First-principles data

crystal & case & method & remark & result \\
\hline
CH3CH(CH3)OH* → CH3C(CH3)OH* + H* on Rh(111) precovered with 6.0 Cl/nm² & cell cross-section 1.01 nm^2 & optB88-vdW//rev-vdW-DF2 & the same calculation in rev-vdW-DF2 missed its lab check on clean surfaces' barriers; the barrier may be too high, as the path starts above the reactants' lowest state; the barrier may be too low, as DFT didn't follow the whole path & transition-state energy relative to the adsorbed reactant 1.07 eV \\
the reaction CH3CH2OH* → CH2CH2OH* + H* on Ir(111) precovered with 1.9 hfac per nm² & 1.61 nm² cell, hfac: hexafluoroacetylacetonate & rev-vdW-DF2 & this method missed its lab check on clean surfaces' barriers & transition-state energy relative to the adsorbed reactant 0.69 eV; reverse activation barrier from the separately adsorbed products 0.64 eV \\
reaction Ru(PhEt)(chd)* → Ru(PhEt)* + chd* on Ru(0001) precovered with 7.5 O per nm² & 1.59 nm² cell, PhEt: ethylbenzene, chd: 1,3-cyclohexadiene & rev-vdW-DF2 & this method missed its lab check on clean surfaces' barriers; the path may rise further; only an estimate, as no saddle converged & transition-state energy relative to the adsorbed reactant 1.28 eV \\